Simulation summary

We ran r2SCAN meta-GGA on a neutral Np vacancy in NpPd3 (Pm-3m) (32-atom cell, Pd-rich) (remark: doubtful: it includes the strain energy of another functional's geometry) and found that its ΔE_f is -0.05 eV.

We ran PET-OMat-S (machine-learned potential) on the (111) face of cubic Cs2UBr6 (cesium uranium bromide) (Fm-3m, no. 225) (12.7 Å thick layer) and found that its surface formation energy is 0.03 J m⁻².

When cubic Ni2GeO4 (Fd-3m, no. 227) is calculated with DFT (PBEsol), the theoretical largest E_g near the Fermi energy is 0.624 eV and the theoretical gap between the highest occupied and lowest unoccupied levels is 0.624 eV.

We ran HSE12s on the (001) face of monoclinic MgRuO4 (magnesium ruthenium oxide) (P21/c, no. 14) (5.0 Å thick layer) and found that its theoretical E_g is 1.63 eV.

When LiLa2FeO6 (R-3) is calculated with r2SCAN+rVV10 (remark: not the ground state), the highest spin moment of any atom is 2.443 μ_B.

We ran optB88-vdW on a neutral selenium self-interstitial in tetragonal HfTaSe (hafnium tantalum selenide) (P4/nmm, no. 129) (cell size N_atoms = 24) and found that its density of states within about 0.4 eV of the Fermi energy is 0.356 states/eV per atom.

We ran HSE06 hybrid DFT on the (100) face of tetragonal BaAl2S4 (barium aluminum sulfide) (I422, no. 97) (11.5 Å thick layer) and found that its ionization energy is 6.83 eV.

We ran DFT (PBEsol) on a (110) film of Cs2RbScF6 (about 13 Å thick (on the ordered crystal's own axes), with Cl for the outermost F) and found that its electron affinity (EA) is 2.31 eV.